Calculated properties

* Ir thermal ALD process IrF₆/CH₃CH₂I/H₂ on Ir(111), doses: 10 Pa for 2 s then 100 Pa for 10 s then 100 Pa for 10 s, with 5 s purges: a mean-field microkinetic model on RPBE//rev-vdW-DF2 (worse than guessing on published processes) (remark: this model missed its lab check; no growth of Ir; that may be false, as this functional puts deposition too far uphill) net number of Ir atoms deposited per unit area per cycle at 100 °C 0.00 atoms/nm², net number of Ir atoms deposited per unit area per cycle at 200 °C 0.00 atoms/nm², net number of Ir atoms deposited per unit area per cycle at 300 °C 0.00 atoms/nm²
* dissociation of adsorbed N₂H₄ into 2 adsorbed NH₂ on Rh(111) at an acac precoverage of 1.3 nm⁻², 1.57 nm² cell, acac: acetylacetonate: rev-vdW-DF2 (remark: this method missed its lab check on clean surfaces' barriers; any barrier to entering the layer is left out) ETS − E(gas-phase reactant) -1.29 eV
* amorphous HfO₂ film surface with an areal OH density of 6.7/nm², MoF6 adsorbed, 1.19 nm² of surface per supercell: transition-state theory on ωB97M-V//r²SCAN+rVV10 (remark: not checked against measurements; includes a rearrangement of the surface; one patch of a glass that a learned potential made) Ea(molecular desorption, 250 °C) in the Arrhenius rate law 2.52 eV, log10(k_des/s⁻¹) for molecular desorption at 150 °C -12.6, log10(k_des/s⁻¹) for molecular desorption at 250 °C -6.8, log10(k_des/s⁻¹) for molecular desorption at 350 °C -2.9, log10(k_des/s⁻¹) for molecular desorption at 450 °C -0.2
* Si(100)(2×1)-H, one H atop each dimer atom, etch step (*Si)2(*SiH)GeF + HF(g) + H2O(g) → (*Si)2GeF2 + *SiH2 + H2O(g) (HF breaking the Ge-Si dimer bond, with H2O as the proton's relay; Ge in place of the reacting Si atom), periodic surface cell, 1.18 nm² in area: transition-state theory on rev-vdW-DF2//r²SCAN+rVV10 (remark: r2SCAN+rVV10 missed its lab check on barriers) log10 k (k in s⁻¹) at 25 °C, starting from the adsorbed state -11.9, log10 k (k in s⁻¹) at 250 °C, starting from the adsorbed state -1.8, log10 k (k in s⁻¹) at 600 °C, starting from the adsorbed state 3.5
* gas-phase ligand exchange Cu(iPr-amd) + Al(CH3)3 → Cu(CH3) + Al(iPr-amd)(CH3)2, iPr-amd: N,N'-diisopropylacetamidinate: PW6B95-D3(BJ)//ωB97X-D3(BJ) (remark: not checked against measurements) enthalpy of reaction at 298 K -128.5 kJ/mol
* wurtzite GaN (P6₃mc), iron dopant on a gallium site, charge state +1, 4 unpaired electrons, free-carrier scattering neglected, defect concentration 1 × 10²⁰ cm⁻³, directionally averaged: r²SCAN + T-matrix and Boltzmann transport (remark: this method missed its lab check on dopants that give free carriers; the defect's scattering is probably a little low; leaves out scattering by the defect's spin or reorientation; sensitive to a small gap between the defect's levels) phonon thermal conductivity at 300 K with defect-induced force-constant changes but no mass difference 136 W/m-K
* 2,2,6,6-tetramethyl-3,5-heptanedione (enol) adsorbed on amorphous Si3N4 with 4.3 NH2 and 4.3 NH per nm², coverage 0.43 per nm², reacted: 1 of its O on 1 Si, 1 of its C on 1 N, inserted into a surface bond, and in the surface 1 Si-N bond opened: rev-vdW-DF2//r²SCAN+rVV10 (remark: not checked against measurements; one small patch, and a learned potential made the glass; the surface is metastable, as it has a lower form; other products may be lower) reactive adsorption energy from the gas (negative if exothermic) -0.70 eV
* zinc-blende BP, arsenic dopant on a boron site, charge state q = 0: HSE06 (remark: rough, as its electronic state depends on the k-points; the force constants are rough) As self-force constant along the softest principal axis 19.1 eV/Å², intermediate principal value of the onsite force-constant tensor Φii of the arsenic atom 19.1 eV/Å², on-site spring constant k_max of arsenic in the direction of greatest stiffness 19.9 eV/Å²
* amorphous InGaZnO4 of low density (4.75 g/cm³), Ga atom (bonded to 4 O; 2.95 Å from the defect) at an O vacancy holding two H (charge 0; as two H on metals; the missing O was bonded to 1 In, 1 Ga and 1 Zn; nearest metals Ga at 2.0 Å, Zn at 2.2 Å, In at 2.2 Å, Ga at 3.0 Å and Zn at 3.7 Å): HSE06 on r²SCAN geometries (remark: such values missed their lab check; a learned potential made the glass) C_Q (e²qQ/h) of ⁷¹Ga -12.8 MHz
* gas-phase reaction Si2Cl6 + HF → Si(SiCl3)FCl2 + HCl: ωB97M(2)//PBE0-D3(BJ) reaction enthalpy at 298 K -43.0 kJ/mol
* OH⁻ attack in water that opens the SiF₂O(SiH₂O)₂ ring (a cluster mimicking strained SiO₂) at the Si–O bond of SiF₂-O, explicit solvation by 3 further H2O, 1 mol dm⁻³ etchant, by an associative mechanism: ωB97M-V/C-PCM//B3LYP-D4 (remark: this method missed its lab check) complexation free energy at 25 °C (reactant complex minus separated reactants) 26.9 kJ/mol, Gibbs free energy of the first transition state (Si-O bond formation and H transfer) relative to the separated reactants at 25 °C 29.1 kJ/mol, Gibbs free energy change for forming the intermediate adduct from the separated reactants at 25 °C -54.8 kJ/mol, G_rel(TS2) at 25 °C (Si–O bond rupture, isolated reactants = 0) -25.1 kJ/mol, G(product complex) − G(separated reactants) at 25 °C -73.1 kJ/mol
* Dy2O3 (Ia-3), interstitial As: r²SCAN with HSE06 band edges (remark: a lower state may be missing; the host's gap may be too narrow; 4f levels left out) transition level ε(+/-) measured from the VBM 3.49 eV, transition level ε(+/-) measured down from the CBM 1.96 eV, transition level ε(-/3-) measured from the VBM 3.99 eV, transition level ε(-/3-) measured down from the CBM 1.47 eV